Q: What does HSE06 with independent particles, at long wavelengths give for Mg3Sb2As2O6F6 (space group Fmm2, orthorhombic) (wavelength: 589)?
A: The static refractive index (HSE06, independent-particle approximation) is 1.76 and the static birefringence Δn (HSE06, IPA) is 0.012.